In5Al3P7As in Cm (+1.5% biaxial strain in the (001) plane) was studied in GGA-PBEsol, where its a-axis length equals 8.241 Å, its lattice parameter b equals 8.254 Å, its unit-cell parameter c equals 12.02 Å, its density ρ equals 4.093 g/cm^3, its mean distance to the closest neighbouring atom equals 2.464 Å and its minimum first-shell distance around In equals 2.539 Å.